{"compound": "a-In–Ga–Zn–O with cation ratio In:Ga:Zn = 10:1:1", "system": "O vacancy (charge +1; the missing O was bonded to 3 In; nearest metals In at 2.2 Å, In at 2.3 Å, In at 2.8 Å, Zn at 3.6 Å and In at 3.7 Å)", "method": "LAK on r2SCAN geometries", "remark": "not checked against measurements; a learned potential made the glass; it may ionize in a larger cell; this form is never the stable one in HSE06", "standard deviation of the full EPR spectrum due to In, Ga and H hyperfine splittings [mT]": 310.4, "standard deviation σ of the entire In, Ga and H hyperfine pattern in ESR after removing the nucleus with the largest contribution [mT]": 99.3, "participation ratio P of the spin distribution (~180-atom cell, whole cell = 1)": 0.054}